Simulation summary

Q: What does PBE+D3(BJ) give for NbWReS₆ (Cm)?
A: The unit-cell parameter a is 12.17 Å, the unit cell dimension b is 3.173 Å, the c lattice constant is 9.464 Å, the mass per unit volume is 6.923 g cm⁻³, the mean NN distance is 2.400 Å and the interaxial angle β in the conventional cell is 120.6 deg.

Q: What does r2SCAN meta-GGA give for a Pd-for-Au substitution (PdAu) in aurostibite (gold diantimonide) (on 1 of 8 sublattice sites)?
A: The unit-cell parameter a is 6.702 Å, the mean dopant–neighbour distance over the 6 closest atoms is 2.716 Å and the change in cell volume per atom is -1.230 %.

Q: What does DFT (PBE) give for Zr₂O₃Se (Pmm2)?
A: The unit-cell parameter a is 3.988 Å, the unit cell dimension b is 7.263 Å and the c lattice constant is 7.587 Å.

Q: What does PBE+D3(BJ) give for magnesium silicon nitride (R3m)?
A: The unit-cell parameter a is 3.070 Å, the c lattice constant is 15.85 Å, the mass per unit volume is 3.096 g cm⁻³, the mean NN distance is 1.782 Å and the average distance d_avg from Mg to the 4 nearest atoms is 2.001 Å.
Experiment gives MgSiN2 (Pna21) a density of 3140 kg/m³ (ceramic, 300 K).

Q: What does DFT (PBEsol) give for ordered AlAs₀.₂₅Sb₀.₇₅ (Cm)?
A: The unit-cell parameter a is 14.17 Å, the unit cell dimension b is 4.280 Å, the c lattice constant is 7.402 Å, the mass per unit volume is 4.119 g cm⁻³, the mean NN distance is 2.569 Å and the interaxial angle β in the conventional cell is 100.1 deg.

Q: What does DFT-LDA give for ferroelectric lithium tantalate?
A: The unit-cell parameter a is 5.076 Å, the c lattice constant is 13.66 Å, the mass per unit volume is 7.709 g cm⁻³, the mean NN distance is 1.930 Å and the closest atom–atom distance is 1.915 Å.
Experimentally, it has a = 5.154, c = 13.784 Å (298 K, melt Ta/Li ratio 1.000) and a density of 7450 kg/m³, or 7.45 g/cm³ (single crystal, trigonal 3m).

Q: What does DFT (PBEsol) give for O substituting for N in MoN (P63/mmc) (1 in 16)?
A: The unit-cell parameter a is 2.833 Å, the c lattice constant is 11.33 Å, the mean dopant–neighbour distance over the 6 closest atoms is 2.212 Å and the change in cell volume per atom is 0.329 %.

Task: estimate the PBE+D3(BJ) result for HfPtS₄ (P2/m).
Answer: unit-cell parameter a 5.634 Å, unit cell dimension b 3.590 Å, c lattice constant 5.862 Å, mass per unit volume 7.034 g cm⁻³, mean NN distance 2.441 Å and interaxial angle β in the conventional cell 92.29 deg

Q: What does PBE+D3(BJ) give for an As-for-Te substitution (AsTe) in ordered MoS₁.₅Te₀.₅ (P3m1) (on 1 of 4 sublattice sites)?
A: The unit-cell parameter a is 3.211 Å, the c lattice constant is 12.36 Å, the mean dopant–neighbour distance over the 3 closest atoms is 2.580 Å and the change in cell volume per atom is -1.796 %.

Q: What does DFT (PBE) give for TiTaNbC₃ (P3m1)?
A: The unit-cell parameter a is 3.140 Å and the c lattice constant is 7.669 Å.

Q: What does DFT-LDA give for NiAs-type palladium antimonide?
A: The unit-cell parameter a is 4.063 Å, the c lattice constant is 5.531 Å, the mass per unit volume is 9.581 g cm⁻³, the mean NN distance is 2.723 Å and the closest atom–atom distance is 2.723 Å.
Experiment gives PdSb (P63/mmc) a = 4.078, c = 5.592 Å (B8_1 (NiAs type)) and a density of 9.41 g/cm³ (sudburyite, X-ray density).

Q: What does r2SCAN meta-GGA give for a Ti-for-Hf substitution (TiHf) in HfSn₂ (P6₂22) (doped with 16.7% titanium)?
A: The unit-cell parameter a is 5.496 Å, the c lattice constant is 7.596 Å, the mean dopant–neighbour distance over the 10 closest atoms is 3.080 Å and the change in cell volume per atom is -0.995 %.

Q: What does DFT (PBE) give for a Ni-for-Li substitution (NiLi) in LiFe₂ZnAs₂ (P4mm) (on 1 of 4 sublattice sites)?
A: The unit-cell parameter a is 3.857 Å, the c lattice constant is 5.685 Å, the mean dopant–neighbour distance over the 9 closest atoms is 2.671 Å and the change in cell volume per atom is -1.845 %.

Task: estimate the DFT (PBE) result for InAlPAs (R3m).
Answer: unit-cell parameter a 4.118 Å, c lattice constant 20.34 Å, mass per unit volume 4.130 g cm⁻³, mean NN distance 2.498 Å and closest atom–atom distance 2.467 Å

Task: estimate the PBE+D3(BJ) result for InSbTe3 (R3m).
Answer: unit-cell parameter a 4.275 Å, c lattice constant 29.16 Å, mass per unit volume 6.686 g cm⁻³, mean NN distance 2.985 Å and mean interlayer distance 9.721 Å

Task: estimate the rVV10 result for SnGe₃SSe₃ (Pm).
Answer: unit-cell parameter a 4.546 Å, unit cell dimension b 3.964 Å and c lattice constant 11.27 Å

Task: estimate the r2SCAN meta-GGA result for ordered Ge₀.₁Si₀.₉ (R3m).
Answer: unit-cell parameter a 3.863 Å and c lattice constant 47.23 Å

Task: estimate the DFT (PBEsol) result for a Mn-for-Ag substitution (MnAg) in AuAgTe₄ (P2/c) (on 1 of 4 sublattice sites).
Answer: unit-cell parameter a 8.842 Å, unit cell dimension b 4.139 Å, c lattice constant 10.21 Å, mean dopant–neighbour distance over the 6 closest atoms 2.643 Å and change in cell volume per atom -5.573 %

Q: What does DFT (PBE) give for a Pt-for-Au substitution (PtAu) in fluorite-type AuIn₂ (on 1 of 8 sublattice sites)?
A: The unit-cell parameter a is 6.660 Å, the mean dopant–neighbour distance over the 8 closest atoms is 2.819 Å and the change in cell volume per atom is -1.065 %.

Q: What does r2SCAN meta-GGA give for an As-for-Te substitution (AsTe) in wurtzite magnesium telluride (on 1 of 18 sublattice sites)?
A: The unit-cell parameter a is 4.543 Å, the c lattice constant is 7.468 Å, the mean dopant–neighbour distance over the 4 closest atoms is 2.622 Å and the change in cell volume per atom is -1.068 %.

Task: estimate the DFT (PBE) result for Ta₂NbMo₄ (Fmm2).
Answer: unit-cell parameter a 3.211 Å, unit cell dimension b 4.617 Å and c lattice constant 31.62 Å

Q: What does DFT (PBE) give for GaAlNP (R3m)?
A: The unit-cell parameter a is 3.549 Å and the c lattice constant is 17.54 Å.

Task: estimate the DFT (PBE) result for a Sb-for-Ge substitution (SbGe) (4-fold site) in cubic spinel germanium nitride (on 1 of 12 sublattice sites).
Answer: unit-cell parameter a 8.424 Å, mean dopant–neighbour distance over the 4 closest atoms 2.078 Å and change in cell volume per atom 4.113 %

Task: estimate the DFT (PBEsol) result for Pt3NiAl6 (P3m1).
Answer: unit-cell parameter a 4.157 Å and c lattice constant 10.23 Å